Simulation summary

oxygen vacancy in amorphous In–Ga–Zn–O (In:Ga:Zn = 1:2:1); HSE06 (relaxed in HSE06) + transition-state theory with r2SCAN prefactors (remark: a learned potential made the glass; not checked against measurements); std. dev. over samples of the defect's diffusion activation energy, q = +2, 100–400 °C 0.24 eV